At the DFT (r2SCAN) level, solute Li atoms in tantalum disilicide (P6$_{2}$22) (rich conditions defined by equilibrium with the elemental solids or by vacancy formation energies falling to zero, other intermetallic or compound phases disregarded) (remark: this method missed its lab check; this route is in doubt) shows an equilibrium activation energy of diffusion by Si vacancies, from its most stable site (Ta-rich) of 2.12 eV and an equilibrium activation energy of diffusion by Si vacancies, from its most stable site (Si-rich) of 2.81 eV.